Simulation summary

Ge2 Hf1 Si2 Ti1 (#22) by CHGNet 0.3.0 (machine-learned potential) => V/N 16.5 Å³/atom